Simulation summary

- Y2Ru2Zn in Immm: r2SCAN meta-GGA unscreened Drude ħω_p 4.55 eV, minimum principal-axis bare plasma energy ħω_p,min 3.46 eV, lowest bulk plasmon energy 13.20 eV, −ε1/ε2 at 633 nm 0.00, solar absorptance of an opaque sample 42 %, visible transmittance T_vis at a film thickness of 10 nm 27 %
- Ba2MgPt3Sn4 in P-4m2: r2SCAN meta-GGA unscreened Drude ħω_p 4.28 eV, minimum principal-axis bare plasma energy ħω_p,min 3.51 eV, lowest bulk plasmon energy 11.72 eV, −ε1/ε2 at 633 nm 0.41, solar absorptance of an opaque sample 43 %, visible transmittance T_vis at a film thickness of 10 nm 40 %
- Mg4PtSi2 in R-3m: r2SCAN meta-GGA unscreened Drude ħω_p 4.55 eV, minimum principal-axis bare plasma energy ħω_p,min 3.96 eV, lowest bulk plasmon energy 13.55 eV, solar absorptance of an opaque sample 49 %, visible transmittance T_vis at a film thickness of 10 nm 30 %, width of the photon-energy range with hyperbolic dispersion 0.00 eV
- BaLaI4 in C2/c: r²SCAN+rVV10 unscreened Drude ħω_p 1.53 eV, minimum principal-axis bare plasma energy ħω_p,min 0.08 eV, lowest bulk plasmon energy 1.02 eV, threshold photon energy ħω_ib for interband absorption 0.35 eV, width of the transparency window above the plasmon 0.12 eV, solar absorptance of an opaque sample 82 %